Computed values

We ran LAK on r²SCAN+rVV10 geometries on Br-doped HfS2 (P3̅m1), 1.04% Br_S, 3.1×10²⁰ cm⁻³ (bulk layered crystal, periodic array of neutral dopants, at the undoped r2SCAN+rVV10 lattice, no spin-orbit coupling) (remark: the same calculation in HSE06 missed its lab check) and found that its electron Drude effective mass is 0.720 m_e and its plasma energy E_p without background dielectric screening is 0.771 eV.
We ran G0W0@ωB97X-D3(BJ)//ωB97X-D3(BJ) on gaseous NbOBr2 (name: dibromooxoniobium) (remark: not checked against measurements) and found that its ionization energy of occupied level 7, counted from the highest, degenerate levels grouped is 13.0 eV, its ionization energy of occupied level 8, counted from the highest, degenerate levels grouped is 13.1 eV, its ionization energy of occupied level 9, counted from the highest, degenerate levels grouped is 13.5 eV, its ionization energy of occupied level 10, counted from the highest, degenerate levels grouped is 13.8 eV, its ionization energy of occupied level 11, counted from the highest, degenerate levels grouped is 24.1 eV and its ionization energy of occupied level 12, counted from the highest, degenerate levels grouped is 27.9 eV.
We ran ωB97M-V/SMD//B3LYP-D4 on the aqueous cleavage of the Al-N bond of AlF2(H2O)-NHAl(OH)2(H2O) (a cluster model of AlN) by F⁻ (3 further explicit waters, etchant at 1 mol/L, a path on which the metal first binds the new group) (remark: this method missed its lab check; the change with temperature is unreliable; the metal has fewer neighbors than in many solids, so may react far more easily than its film; the metal may hold too few waters; ωB97M-V's barriers on metals are below measured ones; forms with a further bridge, which can be much lower, were left out) and found that its Gibbs energy of activation at 80 °C taken as the largest increase from the reactants or any preceding minimum is 49.3 kJ mol⁻¹ and its log10 k (Eyring, per bond, k in s⁻¹, 80 °C, 1 M etchant) is 5.6.
We ran PBEsol ΔSCF on r²SCAN+rVV10 geometries on a C atom (in C7H17HfN2O2; bonded to 2 H, N and C; one of 2 alike) of the adsorbed product of the step O-Hf(NEtMe)3* + HCOOH → O-Hf(NEtMe)2(O2CH)* + HNEtMe (earlier: Hf(NEtMe)4 binds at O-H and loses NEtMe as HNEtMe) on α-cristobalite SiO2(101) with 4.9 single silanols per nm² (coverage 0.61 per nm²) (remark: not checked against measurements; the product may have lower forms) and found that its C 1s core-level shift with respect to C bound to 2 H, N and C in gaseous TEMAH is 0.03 eV.
We ran DFT (PBEsol) on a 3-atom Re cluster on β-Si3N4(10-10) with 4.5 NH2 and 4.5 NH per nm² (unreacted with the surface) (remark: the same calculation in r2SCAN+rVV10 missed its lab check; may include a change of the surface itself; rests on an intact structure that is metastable against reacting with the surface; the program warned about an electronic state; the flat form isn't level) and found that its relative energy of the upright or heaped isomer with respect to the flat-lying isomer is -0.23 eV.
When the boron-hydrogen pair (B_In–H_i) in cubic InP in F-43m (charge +1, atom: P with 1 B at 1.96 Å and 3 In at 2.64 to 2.66 Å, 2.0 Å from the defect) is calculated with r²SCAN ΔSCF (remark: such values missed their lab check, which had only other elements; one k-point can split like atoms by about 0.3 eV), the change in phosphorus 2p binding energy from its perfect-crystal value is 0.74 eV, the P 2p initial-state CLS vs. defect-free bulk is 0.70 eV and the final-state contribution to the P 2p core-level shift relative to the perfect crystal is 0.04 eV.
When the indium-manganese pair (InGa–MnGa) in wurtzite GaN in P63mc (charge -1, spin 5/2, about Cs symmetry, nucleus: Ga with 4 N at 1.90 to 1.97 Å, 3.17 Å from the atom with the most spin) is calculated with DD-PBE0 on HSE06 geometries (remark: the isotropic part lacks core polarization), the gallium-69 contact hyperfine constant is 8.11 MHz and the dipolar hyperfine coupling T(⁶⁹Ga) (A∥ = A_iso + 2T) is 0.63 MHz.
When chemisorbed atomic Si adlayer on mixed Al/Cu-terminated θ-CuAl2(101) (1.41 nm² cell) is calculated with rev-vdW-DF2 (remark: the surface itself rearranges), the Φ at 12.8 adsorbates per nm² is 4.60 eV, the mean net charge per adsorbate from Bader analysis, coverage 12.8 per nm² is -0.29 e, the Φ at 14.9 adsorbates per nm² is 4.59 eV and the mean net charge per adsorbate from Bader analysis, coverage 14.9 per nm² is -0.24 e.
We ran PBEsol on r²SCAN geometries on a substitutional tin impurity at the carbon site (SnC) in MoC in P-6m2 (rich limits set by the pure elements or spontaneous vacancies, ignoring other compounds) (remark: not checked against measurements) and found that its solution energy of Sn under Mo-rich conditions, relative to bulk Sn is 7.79 eV and its solution energy of Sn under C-rich conditions, relative to bulk Sn is 8.24 eV.
We ran hybrid DFT (HSE06) on the sulfur-copper pair (S_O–Cu_i) in monoclinic HfO2 in P21/c (charge 0, spin 1/2, on the O site with 3 Hf at a mean 2.08 Å, about C1 symmetry, nucleus: O with 4 Hf at 2.10 to 2.26 Å and 1 Cu at 2.31 Å, 2.31 Å from the atom with the most spin) (remark: this charge is never the stable one) and found that its site-projected net spin of p character (PAW sphere) is 0.047 electrons.
We ran ωB97M-V/SMD//B3LYP-D4 with no outer waters on [NbO(C2H3O2)(OH)2(H2O)2] in water (distorted octahedral, singlet, ligand bound by 1 carboxyl O; ligand, in any protonation state: acetate) and found that its Nb charge in Knizia's intrinsic atomic orbital scheme is 1.81 e, its IAO group charge of OAc is -0.53 e, its ⟨q_IAO⟩ of the H₂O ligands is 0.11 e, its oxo ligand charge (IAO) is -0.68 e, its average intrinsic atomic orbital (IAO) charge per OH ligand is -0.41 e and its IAO partial charge of the most positively charged hydrogen atom is 0.433 e.
We ran HSE06 on r²SCAN geometries on GaP (F-43m) with a substitutional sulfur concentration of 1.5×10²¹ cm⁻³ (6.25% of the phosphorus sublattice) (periodic array of neutral dopants, at the undoped r2SCAN lattice, no spin-orbit coupling) (remark: this method missed its lab check) and found that its computed change in E_g with doping (host-like valence edge to host-like conduction edge) is -0.018 eV.
When the reaction TaBr* → Ta* + Br* on Al-terminated Al3Ta(110) precovered with 6.5 Al per nm² (1.4 nm² cell) is calculated with harmonic transition-state theory on RPBE//rev-vdW-DF2 (remark: the barrier may be too high, as the path starts above the reactants' lowest state; the surface itself rearranges), the 200 °C forward rate constant, log10(k/s⁻¹) is 0.8, the 300 °C forward rate constant, log10(k/s⁻¹) is 2.8 and the 400 °C forward rate constant, log10(k/s⁻¹) is 4.2.
When the surface reaction SiH3CH3(a) → CH3(a) + SiH3(a) on Si-terminated NbSi2(10-12) with Br preadsorbed at 6.5 atoms nm⁻² (1.53 nm² cell) is calculated with harmonic transition-state theory on r²SCAN+rVV10//rev-vdW-DF2 (remark: the same calculation in rev-vdW-DF2 missed its lab check on clean surfaces' barriers; the surface itself rearranges; an adsorbed state may be short-lived; the layer rearranges into a higher form than its reference, and a lower one may exist), the 200 °C forward rate constant, log10(k/s⁻¹) is -8.4, the 300 °C forward rate constant, log10(k/s⁻¹) is -5.1 and the 400 °C forward rate constant, log10(k/s⁻¹) is -2.9.
When a free-standing (100) film of 6 cation layers cut from antipolar orthorhombic (Pbca) Hf0.5Zr0.5O2 (indexed on a 10.0 × 5.2 × 5.1 Å cell, Hf and Zr in alternate planes, with 1 NH3 taken up on each face per 27 Å² cell) is calculated with r²SCAN+rVV10 (remark: not checked against measurements), the average bond length of surface NH3 bonded to 1 metal atom is 2.32 angstrom, the net Bader charge averaged over surface NH3 units each bonded to 1 metal ion is 0.07 e, the avg. bond length of surface O (CN = 2) is 2.01 angstrom, the avg. Bader charge of surface O (CN = 2) is -1.27 e, the avg. bond length of surface O (CN = 4) is 2.22 angstrom and the avg. Bader charge of surface O (CN = 4) is -1.36 e.
When the gallium-vacancy pair (GaZr–VO) in monoclinic ZrO2 (charge -2, spin 1/2, on the O site with 3 Zr at a mean 2.09 Å, about C1 symmetry, nucleus: Zr with 7 O at 2.04 to 2.27 Å, 3.46 Å from the atom with the most spin) is calculated with DD-PBE0 on HSE06 geometries (remark: hardly checked against measurements for such a metal; the orbital term is left out, and may be large; the isotropic part lacks core polarization), the Zr-91 spin-dipolar hyperfine constant A_dip (A∥ = A_iso + 2A_dip) is 0.74 MHz.